RPBE ΔSCF on r2SCAN+rVV10 geometries predicts that an O atom (in CO; bonded to C) of the adsorbed product of the step Mo(CO)6 → Mo(CO)5* + CO* on bare Co(0001) (coverage 1.19 per nm²) (remark: its lab check passed, but had no case like this; the product may have lower forms) has an O 1s core-level binding energy relative to EF (calibrated against one experimental peak) of 530.67 eV.
r²SCAN gives AlSb (F-43m) with C on 3.12% of the Sb sites (5.4×10²⁰ cm⁻³) (periodic array of neutral dopants, at the undoped r2SCAN+rVV10 lattice, no spin-orbit coupling) (remark: not checked against measurements) a no. of itinerant holes per dopant atom of 1.
r²SCAN predicts that an O atom (neighbours Ga at 1.94 Å (which has 4 O), In at 2.22 Å (5 O), In at 2.22 Å (5 O), In at 2.30 Å (6 O); 1.67 Å from the defect) at an O vacancy (charge +2; the missing O was bonded to 2 In, 1 Ga and 1 Zn; nearest metals In at 2.0 Å, Ga at 2.1 Å, In at 2.6 Å, Zn at 2.8 Å and Zn at 3.2 Å) in amorphous indium gallium zinc oxide with an atomic ratio of In:Ga:Zn = 3:1:2 (remark: such values missed their lab check; a learned potential made the glass; includes a lasting rearrangement of the glass; the sign means little, as η is near 1) has a ¹⁷O QCC (C_Q) of 2.04 MHz and a quadrupolar asymmetry parameter ηQ of 0.92.
LAK on r2SCAN geometries predicts that a Ga atom (bonded to 4 O; 3.84 Å from the defect) at an O vacancy (charge +2; the missing O was bonded to 2 Ga and 1 Zn; nearest metals Ga at 2.0 Å, Ga at 2.1 Å, Zn at 2.5 Å, Ga at 3.6 Å and Zn at 3.7 Å) in amorphous Ga-Zn oxide (Ga:Zn = 5:1) (remark: such values missed their lab check; a learned potential made the glass) has a gallium-71 quadrupolar coupling C_Q of -20.6 MHz.
PBEsol gives migration of the K interstitial in InP (indium phosphide) (path: the lowest for long-range travel, charge +1) (remark: the same calculation in r2SCAN missed its lab check) a lowest principal component of the activation elastic dipole tensor, transition state minus the orientation average of the ground state (positive if the crystal expands) of -6.2 eV, a ΔP2 (ΔP1 ≤ ΔP2 ≤ ΔP3), principal values of the saddle-point elastic dipole minus the orientation-averaged ground-state dipole, positive = expansive of 7.0 eV and a ΔP_max, largest principal elastic dipole of the transition state after subtracting the orientation-averaged ground-state dipole (positive for dilatation of the crystal) of 7.0 eV.
ωB97M-V/SMD//B3LYP-D4 predicts that the first transition state in the aqueous cleavage of the Si-N bond of SiH(OH)2-NHSiH3 (a cluster model of silicon nitride) by HO2⁻ (keeping its O-O bond) (3 further explicit waters, etchant at 1 mol/L, associative path; at this point: Si-O forms) has a Wiberg index of the scissile Si–N bond to the leaving group of 0.78, a charge of the central Si in Knizia's intrinsic atomic orbital scheme of 1.61 e, a partial charge on the leaving nitrogen from intrinsic atomic orbital analysis of -1.19 e and a Wiberg bond index (WBI) for the incipient Si–O bond of 0.15.
DD-PBE0 on HSE06 geometries predicts that the Ti–Si complex (TiSi–SiC) in 4H-SiC (4H polytype, charge +1, spin 1/2, on the quasi-cubic site of C and the quasi-cubic site of Si, about C3v symmetry, nucleus: C with 4 Si at 1.88 to 1.89 Å, 3.31 Å from the atom with the most spin, mean of 3 alike) has an isotropic ¹³C hyperfine coupling constant of 7.25 MHz, a dipolar ¹³C hyperfine coupling constant T (A∥ = a_iso + 2T) of 2.87 MHz and an atomic spin population (Voronoi partitioning) of 0.027 electrons.
r²SCAN predicts that IrO2 (iridium oxide) (P42/mnm) (rutile-type structure, in tension along [001], other stresses relaxed) (remark: run without spin, though a magnetic state lies lower at the highest stress) has a lowest vibrational frequency of a small supercell strained 10% in tension (rigid translations removed, imaginary shown as negative) of 2.74 THz and a lowest vibrational frequency of a small supercell strained 12.5% in tension (rigid translations removed, imaginary shown as negative) of 2.19 THz.